- H diffusion along the bcc W Σ5[001](310) STGB: r2SCAN (remark: this method missed its lab check) segregation energy from the energetically most favorable site in bulk tungsten (negative if exothermic) -1.03 eV